DFT results

With r²SCAN, we obtain for the Ni3Si/Si (111) metal-semiconductor junction, with B segregation an energy per unit interface area of 0.60 J m⁻².
With r²SCAN, we obtain for the Ga/H-terminated diamond (111) metal-semiconductor junction an energy per unit interface area of -0.26 J m⁻².
Calculations on the NbO/3C-SiC (001) metal-semiconductor junction with r²SCAN yield an energy per unit interface area of -0.52 J m⁻².
With r²SCAN, we obtain for Rh2Si on Si(001) an energy per unit interface area of 0.46 J m⁻².
Calculations on PtSi on InGaP2(001) with r²SCAN yield an energy per unit interface area of 0.71 J m⁻².
Calculations on the CoGa3/InAs (110) metal-semiconductor junction with r²SCAN yield an energy per unit interface area of 0.79 J m⁻².
Calculations on the Ni3Si/AlGaN2 (0001) metal-semiconductor junction with r²SCAN yield an energy per unit interface area of 1.71 J m⁻².
With r²SCAN, we obtain for the Mo2N/AlSb (001) metal-semiconductor junction an energy per unit interface area of 0.88 J m⁻².
Calculations on VSi2 on AlP(001) with r²SCAN yield an energy per unit interface area of 1.84 J m⁻².
Calculations on the MgGa2/O-terminated diamond (111) metal-semiconductor junction with r²SCAN yield an energy per unit interface area of -4.82 J m⁻².
Calculations on the CoSi2/Si (110) metal-semiconductor junction, with Zn segregation with r²SCAN yield an energy per unit interface area of 1.19 J m⁻².
Calculations on PtTe2 on 3C-SiC(110) with r²SCAN yield an energy per unit interface area of 1.71 J m⁻².
Calculations on the V2H/GaN (000-1) metal-semiconductor junction with r²SCAN yield an energy per unit interface area of -0.31 J m⁻².
With r²SCAN, we obtain for the ErAu/ZnSe (110) metal-semiconductor junction an energy per unit interface area of -0.78 J m⁻².
Calculations on the Ru/3C-SiC (110) metal-semiconductor junction with r²SCAN yield an energy per unit interface area of 1.91 J m⁻².
With r²SCAN, we obtain for the YC2/ZnO (000-1) metal-semiconductor junction an energy per unit interface area of -2.94 J m⁻².
With r²SCAN, we obtain for the PdCoO2/Cd2SeTe (001) metal-semiconductor junction an energy per unit interface area of -1.32 J m⁻².
With r²SCAN, we obtain for the ErAu/4H-SiC (0001) metal-semiconductor junction an energy per unit interface area of 1.38 J m⁻².
Calculations on the V/c-BN (001) metal-semiconductor junction with r²SCAN yield an energy per unit interface area of 2.30 J m⁻².
Calculations on the HfRh/GaP (001) metal-semiconductor junction with r²SCAN yield an energy per unit interface area of 0.37 J m⁻².
With r²SCAN, we obtain for the NbPtSi/6H-SiC (000-1) metal-semiconductor junction an energy per unit interface area of 1.89 J m⁻².
With r²SCAN, we obtain for the PtBi2/H-terminated diamond (001) metal-semiconductor junction an energy per unit interface area of 1.02 J m⁻².
Calculations on the CoSi2/BP (110) metal-semiconductor junction with r²SCAN yield an energy per unit interface area of 1.77 J m⁻².
With r²SCAN, we obtain for V3Rh on CdSe(10-10) an energy per unit interface area of 1.03 J m⁻².
Calculations on the Ru2Si/AlP (001) metal-semiconductor junction with r²SCAN yield an energy per unit interface area of 1.25 J m⁻².
Calculations on the Ti3Ir/diamond (110) metal-semiconductor junction with r²SCAN yield an energy per unit interface area of 2.50 J m⁻².
Calculations on Au3Cu on InAs(110) with r²SCAN yield an energy per unit interface area of 0.50 J m⁻².
Calculations on the LaZn/InAlAs2 (001) metal-semiconductor junction with r²SCAN yield an energy per unit interface area of -1.69 J m⁻².
With r²SCAN, we obtain for YCu5 on diamond(111) an energy per unit interface area of 2.89 J m⁻².
With r²SCAN, we obtain for ScSi on Si(111), with segregated Y an energy per unit interface area of 0.31 J m⁻².
With r²SCAN, we obtain for the Cu2As/Si (111) metal-semiconductor junction an energy per unit interface area of 0.27 J m⁻².
With r²SCAN, we obtain for the Ca5Ag3/O-terminated diamond (001) metal-semiconductor junction an energy per unit interface area of -4.90 J m⁻².